crystal, space group, case, functional, ΔE vs. the undeformed cell [meV per atom], "uniaxial stress (+ tensile, − compressive) [GPa]"
PbHfS3, Pnma, -1.5% uniaxial strain along [010], DFT (PBE), 1.699, -1.424
CN8Si5, I-4, -1.5% axial strain in the [001] direction, PET-OMat-S (machine-learned potential), 2.101, -4.895